crystal, symmetry, system, functional, remark, result
perovskite-type SrZrO3 in which tantalum replaces 1 of the zirconium atoms and nitrogen replaces 1 of the oxygen atoms in 8 formula units, -, "most stable configuration found, fully relaxed, P1 symmetry, pseudocubic a ≤ b ≤ c, clamped single-domain values at 0 K", r2SCAN+rVV10 with PBEsol's Born charges and ε∞, "this method missed its lab check; the cell is polar, so this may be a frozen ferroelectric's response", lowest principal static permittivity 33.7; middle principal static permittivity 36.9; highest principal static permittivity 41.7
the gas-phase ion-pair formation e⁻ + Co(CF3)(CO)4 → Co(CO)4⁺ + CF3⁻ + e⁻, -, -, PBE0-D3(BJ)//ωB97X-D3(BJ), not checked against measurements; a ground state's spin is unsure, thermochemical threshold energy at 0 K 7.82 eV
β-silicon nitride, -, "(Hf_{Si} + C_{Si}) complex, overall spin moment 1 μB when the defect charge is +1, 0 μB when it is 0, metastable arrangement when it is 0", HSE, such values missed their lab check, "relaxation energy (charge +1, from the geometry of charge 0) 0.90 eV; Huang Rhys factor (charge +1, from the geometry of charge 0) 20; effective phonon energy (charge +1, along the +1/0 configuration coordinate) 38 meV; relaxation energy (charge 0, from the geometry of charge +1) 1.01 eV; Huang Rhys factor (charge 0, from the geometry of charge +1) 21; effective phonon energy (charge 0, along the +1/0 configuration coordinate) 40 meV"
bare rutile SnO2(110), -, "ordered monolayer of the carboxylic acid C19H38O2 (R-COOH → RCOO* + H*, R = octadecyl, H* on a surface anion), 3.11 molecules per nm², 2 per cell", r2SCAN+rVV10 on rev-vdW-DF2 geometries, this kind of calculation missed its lab check; sensitive to the slab's thickness; such changes were mostly too negative, "change in work function on coating (the step in the vacuum level, with no band bending) -1.78 eV"
wurtzite aluminum nitride, P6_3mc, "(O_{N} + B_{Al}) complex, charge 0, Cs symmetry, local vibrational mode: the only one, mostly of atoms other than the defect's B and O, in a phonon gap", r²SCAN, -, "share of the mode's kinetic energy (on an N 1.60 Å from the defect's B, the highest in share of 3 such) 0.22; share of the mode's kinetic energy (on an N 1.60 Å from the defect's B, the 2nd highest in share of 3 such) 0.20; share of the mode's kinetic energy (on an N 1.60 Å from the defect's B, the 3rd highest in share of 3 such) 0.13; share of the mode's kinetic energy (on the defect's B) 0.05"
"H-terminated Si(100)-(2×1), one H per dimer atom", -, "etch step (*Si)2SiBr2 + Br(g) → (*Si)SiBr3 + *Si• (Br• breaking the Si-Si back bond; once the site has reacted with 1 HBr), simulation cell with a 1.18 nm² cross-section parallel to the surface", RPBE//r2SCAN+rVV10, r2SCAN+rVV10 missed its lab check on barriers; a barrierless path may exist; a structure isn't fully relaxed; its electronic state is in doubt; semilocal DFT tends to lower or remove radicals' barriers; the path was followed in a higher electronic state, activation barrier (from the start of the path) 0.06 eV; reverse barrier 0.34 eV; overall barrier (largest rise from any state to a later one) 0.06 eV
hydroxylated (0001) surface of hexagonal La2O3 with 10.0 OH groups per nm², -, "surface O atom (bonded to 3 La, and to Hf of the adsorbate; 0.3 Å below the adsorbate-free surface's top heavy atom) beside the adsorbed product of the step O-H* + O-Hf(C5H5)(NMe2)2* → (O)2Hf(C5H5)(NMe2)* + HNMe2 (earlier: HfCp(NMe2)3 binds at O-H and loses NMe2 as HNMe2), coverage = 0.83/nm2", r2SCAN ΔSCF on r2SCAN+rVV10 geometries, "its lab check passed, but had no case like this; one of several forms of this termination; the surface is metastable, as it has a lower form; the product may have lower forms; a little less sure, as it converged slowly", "core-level O 1s binding energy (from the vacuum level of the adsorbate-free surface, calibrated to one measured line) 533.06 eV"
gaseous Ir(thd)(CO)2, -, "name: dicarbonyl(2,2,6,6-tetramethyl-3,5-heptanedionato)iridium", binary-encounter-Bethe (BEB) theory on G0W0 levels//ωB97X-D3(BJ), not checked against measurements, total electron-impact ionization cross section at 10 eV 0.735 Å²; total electron-impact ionization cross section at 12 eV 2.21 Å²; total electron-impact ionization cross section at 15 eV 6.22 Å²; total electron-impact ionization cross section at 20 eV 15.7 Å²; total electron-impact ionization cross section at 30 eV 30.1 Å²; total electron-impact ionization cross section at 50 eV 42.3 Å²
F diffusing outward at the Si-terminated (112) surface of MoSi2 (tetragonal), -, "1.2 F atoms/nm², from the lowest-energy site at a depth of 2.15–4.3 Å to the lowest-energy site within 2.15 Å below the surface", r2SCAN+rVV10 on rescaled rev-vdW-DF2 geometries, "not checked against measurements; not the effective barrier, as the route passes a lower minimum that would trap the atom", energy of the saddle point relative to the starting site (without zero-point energy) 0.81 eV
θ-alumina, C2/m, "H_{i}, charge +1, Cs symmetry, local vibrational mode: the 2nd highest of 2, a bend or wag of H across its bond to O", RPBE at r2SCAN's lattice, -, harmonic wavenumber 1059 cm-1
"GaN(10-10) with 6.1 × 10¹⁴ OH cm⁻² replaced by Cl, starting from one OH per top Ga and one H per top N", -, simulation cell with a 0.99 nm² cross-section parallel to the surface, r2SCAN+rVV10, -, highest occupied level of the slab's upper half (relative to vacuum) -7.07 eV; lowest unoccupied level of the slab's upper half (relative to vacuum) -4.81 eV
amorphous oxide with a metal composition of In:Ga:Zn = 1:4:1, -, "O atom (bonded to 2 Ga and 1 Zn; 2.52 Å from the defect) at an O vacancy holding two H (charge +2; as one H on metal and a hydroxyl; the missing O was bonded to 3 Ga and 1 Zn; nearest metals Ga at 1.8 Å, Ga at 2.0 Å, Ga at 2.4 Å, Zn at 2.7 Å and Ga at 3.5 Å)", r²SCAN, such values missed their lab check; a learned potential made the glass, quadrupole coupling C_Q of ¹⁷O 6.20 MHz; field-gradient asymmetry η 0.53
amorphous oxide with a metal composition of In:Ga:Zn = 5:1:3, -, "In atom (with a share of the trapped electrons; neighbours O at 2.10, 2.24, 2.25 and 2.33 Å; nearest metal Zn at 2.58 Å; 2.61 Å from the defect) at interstitial H (charge -1; as a hydroxyl; nearest metals In at 2.5 Å, In at 2.6 Å, In at 2.6 Å, Ga at 2.7 Å and Zn at 3.0 Å)", LAK ΔSCF on r2SCAN geometries, "not checked against measurements; a learned potential made the glass; it may ionize in a larger cell; metals trap two of the electrons, and in HSE06 such forms are almost never as stable as charge +1; without the cell's charged background, about 0.2 eV higher per unit of positive charge", core-level In 3d binding-energy shift (relative to its element's mean in the defect-free film) -0.38 eV
the reaction Si2Cl6* → 2 SiCl3* on Si-terminated CoSi2(111) precovered with 5.4 Co per nm², -, 1.12 nm² cell, RPBE//rev-vdW-DF2, "the path may rise further; only an estimate, as no saddle converged; the reactant is unbound in this method, so this means little", activation barrier from the adsorbed reactant 0.11 eV
"aqueous cleavage of the Ga-O bond of Ga(OH)2(H2O)-OSn(OH)3 (a cluster model of an oxide of In, Ga, Zn or Sn, such as IGZO or ITO) by acid hydrolysis with H3O⁺", -, "explicit solvation by 3 extra waters, 1 molar etchant, hydrolytic mechanism", ωB97M-V/C-PCM//B3LYP-D4, "this method missed its lab check; a structure keeps a stray imaginary mode; includes the metal's uptake of water; the metal may hold too few waters; forms with a further bridge, which can be much lower, were left out", Gibbs energy of the reactant complex relative to the separated reactants (25 °C) -87.0 kJ/mol
elementary step Co(CH2CHCH2)(CO)3* → Co(CO)3* + CH2CHCH2* on CoSi(100) (Co/Si termination) precovered with 2.6 N(CH3)2 per nm², -, 1.56 nm² of surface per periodic cell, r2SCAN+rVV10//rev-vdW-DF2, "the same calculation in rev-vdW-DF2 missed its lab check on clean surfaces' barriers; an adsorbed state may be short-lived; the path may rise further; only an estimate, as no saddle converged; the slab's lower magnetic state isn't used; further bonds break past the saddle", activation barrier from the adsorbed reactant 0.66 eV